[LAK on r2SCAN geometries] amorphous InGaZnO4 quenched at 270 K/ps, In atom (bonded to 5 O; 2.87 Å from the defect) at an O vacancy (charge +2; the missing O was bonded to 1 In, 1 Ga and 1 Zn; nearest metals Ga at 1.7 Å, Zn at 2.4 Å, In at 2.9 Å, Zn at 3.1 Å and In at 3.6 Å) (remark: such values missed their lab check, which had only other elements; a learned potential made the glass; the structure isn't a minimum in HSE06): nuclear quadrupole interaction constant C_Q(¹¹⁵In) = 300 MHz